Calculated properties

r2SCAN ΔSCF on r2SCAN+rVV10 geometries gives a surface Ga atom (bonded to 3 O, and to Cl of the adsorbate; 1.3 Å below the adsorbate-free surface's top heavy atom) beside reacted Si2Cl6 (split into Cl5Si2 (on O) and Cl (on Ga)) on amorphous InGaZnO4 with 6.9 OH per nm² (coverage 0.86 per nm²) (remark: its lab check passed, but had no case like this; one small patch, and a learned potential made the glass; the surface is metastable, as it has a lower form; its calibration, in a metal, may not carry over; other products may be lower) a core-level Ga 2p3/2 binding energy (from the vacuum level of the adsorbate-free surface, calibrated to one measured line) of 1122.47 eV.